Computed values

Task: estimate the r2SCAN-D4//ωB97X-D3(BJ) result for the gas-phase dissociative electron attachment e⁻ + HO2 → OH⁻ + O (parent molecule: hydroperoxyl radical) (remark: not checked against measurements).
Answer: thermochemical reaction threshold ΔE(0 K) 1.34 eV

Q: What does B2GP-PLYP-D3(BJ)//ωB97X-D3(BJ) give for the gas-phase dissociative ionization e⁻ + GaMeF → GaMe⁺ + F + 2 e⁻ (remark: not checked against measurements)?
A: The thermochemical reaction threshold ΔE(0 K) is 11.81 eV.